DFT results

Calculations on a two-dimensional structure of PtSe2 with PBEsol yield an electron effective mass of 0.29 electron masses.

With PBEsol, we obtain for BaSrTi2O6 in P4mm (-1.5% biaxial strain in the (001) plane) (remark: doubtful) an electron effective mass of 0.57 electron masses.